## ScFeIn5 (Pmmm)
HSE results
density of states within about 0.4 eV of the Fermi level: 0.315 states/eV per atom
largest spin moment on one atom: 2.927 μB